rutile GeO2, Hg atom occupying a Ge lattice site (HgGe), charge -1, spin 1/2, about D2h symmetry, nucleus: Ge with 6 O at 1.86 to 1.91 Å, 5.77 Å from the atom with the most spin, mean of 2 alike by PBEsol on HSE06 geometries (remark: the sign means little, as η is near 1) -> ⁷³Ge quadrupolar coupling constant -18.2 MHz
monoclinic ZrO2 (space group P21/c), Ge-Ge pair (GeZr–GeZr), charge -1, spin 1/2, about C1 symmetry, nucleus: Ge with 3 O at 1.83 to 1.87 Å, part of the defect and with the most spin by HSE06 (remark: this charge is never the stable one) -> ⁷³Ge quadrupolar coupling constant 33.1 MHz, electric field gradient asymmetry parameter 0.61, spin density integrated over the atom's Voronoi cell 0.486 electrons, s-projected spin magnetization within the atom's PAW sphere 0.286 electrons, spin-up minus spin-down p occupation in the atom's PAW sphere 0.141 electrons, d-orbital spin population in the atom's PAW sphere -0.001 electrons
β-Ga2O3 (space group C2/m), Ge-Be pair (GeGa–BeGa), charge +1, spin 1/2, on the Ga site with 4 O at a mean 1.84 Å and the Ga site with 4 O at a mean 1.84 Å, about C1 symmetry, nucleus: Ge with 4 O at 1.76 to 1.78 Å, part of the defect, 3.35 Å from the atom with the most spin by HSE06 -> ⁷³Ge quadrupolar coupling constant -27.7 MHz, electric field gradient asymmetry parameter 0.25, spin density integrated over the atom's Voronoi cell 0.000 electrons